[PBEsol+SOC] ordered In0.5Ga0.5Sb (Cm) (remark: doubtful): mean magnitude of the group velocity on the Fermi surface = 8.514 10⁵ m/s
[r²SCAN] Ni3Si (trinickel silicide) (Pm-3m), biaxially strained by +2.4% in the (111) plane: mean magnitude of the group velocity on the Fermi surface = 1.692 10⁵ m/s
[GGA-PBE] L21 Co2FeGe, at p = 5 GPa: mean magnitude of the group velocity on the Fermi surface = 2.731 10⁵ m/s, maximum site-projected spin moment = 2.809 Bohr magnetons
[GGA-PBEsol] NiMn (R-3m), using the RuNi cell parameters: mean magnitude of the group velocity on the Fermi surface = 2.362 10⁵ m/s
[rev-vdW-DF2] BiInCu (I4mm) (remark: doubtful): mean magnitude of the group velocity on the Fermi surface = 8.516 10⁵ m/s
[GGA-PBE] AlCuTa2 (Pmmm) (remark: doubtful): mean magnitude of the group velocity on the Fermi surface = 3.704 10⁵ m/s
[r²SCAN] Pt3Pd (Pm-3m), shear strain of +2.4% between the [110] and [001] directions (remark: doubtful): mean magnitude of the group velocity on the Fermi surface = 2.913 10⁵ m/s
[GGA-PBE] AlCuCo2 (Pmmm), using the Ta2CuAl cell parameters (remark: doubtful): mean magnitude of the group velocity on the Fermi surface = 2.535 10⁵ m/s
[GGA-PBEsol] AgTlTe2 (I-4m2): mean magnitude of the group velocity on the Fermi surface = 8.517 10⁵ m/s
[GGA-PBEsol] AgTi2 (I4/mmm), at p = 1.5 GPa: mean magnitude of the group velocity on the Fermi surface = 3.425 10⁵ m/s
[PBE+D4+U] TlCuO2 (P4/mmm), 12 GPa, relaxed from P4/mmm: mean magnitude of the group velocity on the Fermi surface = 5.778 10⁵ m/s
[LDA] YGa3 (Pm-3m), on the lattice of YAl3 (remark: doubtful): mean magnitude of the group velocity on the Fermi surface = 6.626 10⁵ m/s
[GGA-PBEsol] Au3Mg (Pm-3m) (remark: doubtful): mean magnitude of the group velocity on the Fermi surface = 10.42 10⁵ m/s
[GGA-PBE] W (tungsten): mean magnitude of the group velocity on the Fermi surface = 7.859 10⁵ m/s, Voigt–Reuss–Hill shear modulus = 145.0 GPa, modulus of elasticity (Hill average) = 375.3 GPa, C11 = 506.0 GPa, C12 = 202.3 GPa, C44 = 140.7 GPa; vs measured: shear modulus = 161 GPa (approximate value), Young's modulus = 407 GPa (bcc, 298 K), C11 = 501 GPa (bcc), C12 = 198 GPa (bcc, single crystal, 298 K), C44 = 160.7 GPa (single crystal, 300 K, adiabatic)
[GGA-PBE] SnGe (P63/mmc), at 4 GPa (remark: doubtful): mean magnitude of the group velocity on the Fermi surface = 10.61 10⁵ m/s
[LDA] fluorite-type PtSn2 (Fm-3m) (remark: doubtful): mean magnitude of the group velocity on the Fermi surface = 8.826 10⁵ m/s
[LDA] CeCsO2 (P4/mmm), under uniaxial strain of -1% in the [001] direction: mean magnitude of the group velocity on the Fermi surface = 1.110 10⁵ m/s, maximum site-projected spin moment = 0.215 Bohr magnetons, energy relative to the unstrained structure = 0.408 meV/atom, axial stress under uniaxial loading (tensile positive) = -0.435 GPa
[GGA-PBE] L11 CuPt (R-3m), on the lattice of NiPt: mean magnitude of the group velocity on the Fermi surface = 7.521 10⁵ m/s
[r²SCAN] Hf (Fm-3m) (remark: doubtful): mean magnitude of the group velocity on the Fermi surface = 4.514 10⁵ m/s
[GGA-PBEsol] AgMo (R-3m) (remark: doubtful): mean magnitude of the group velocity on the Fermi surface = 5.735 10⁵ m/s
[GGA-PBEsol] L12 Ni3Fe, under uniaxial strain of +1% in the [001] direction (remark: doubtful): mean magnitude of the group velocity on the Fermi surface = 3.257 10⁵ m/s
[GGA-PBEsol] WTiN2 (P-6m2), biaxially strained by +1% in the (0001) plane: mean magnitude of the group velocity on the Fermi surface = 2.638 10⁵ m/s, energy relative to the unstrained structure = 4.162 meV/atom, mean in-plane stress (negative in compression) = 7.034 GPa
[WC+SOC] B2 nickel monoaluminide (Pm-3m), using the RuAl cell parameters (remark: doubtful): mean magnitude of the group velocity on the Fermi surface = 6.691 10⁵ m/s
[PBE+SOC] InSbPAs (Pmm2), using the InGaPAs cell parameters (remark: doubtful): mean magnitude of the group velocity on the Fermi surface = 5.512 10⁵ m/s